Simulation summary

formula, space group, functional, remark, mass per unit volume [g/cm³], experiment
C6H6CrN4S2, "P212121, No. 19", r²SCAN+rVV10, -, 1.71, -
K2Li2Se4Ti, "I-42m, No. 121", r²SCAN+rVV10, elastically unstable, 2.62, -
AgAsF6Se3, "C2/m, No. 12", r²SCAN+rVV10, elastically unstable, 4.83, -
PbSe, "Cmcm, No. 63", r²SCAN+rVV10, elastically unstable, 8.36, PbSe (Fm-3m): density = 8.15 g/cm³ (300 K)